DFT results

formula	system	theory	remark	ECN of Nd	average bond distance of Nd to its bonded neighbors [Å]	ECN of Zr	average bond distance of Zr to its bonded neighbors [Å]	ECN of O	average bond distance of O to its bonded neighbors [Å]
Nd-doped tetragonal (P42/nmc) ZrO₂ with Nd on 6.25% of cation sites and compensating vacancies on 1.56% of O sites	+2% biaxial strain relative to the polar phase's (111) plane, lowest-energy orientation for this phase, one Zr₃₀Nd₂O₆₃ SQS cell	r²SCAN+rVV10	the tetragonal cell is distorted, and is tetragonal only on average	7.7	2.406	6.4	2.145	3.3	2.156